Calculated properties

## ordered Ba0.75Ca0.25O [No. 38], (100) surface plane, BaCaO2-terminated, with Ba2O2 beneath, from the bulk band edges
r2SCAN results
electron affinity (EA): 0.71 eV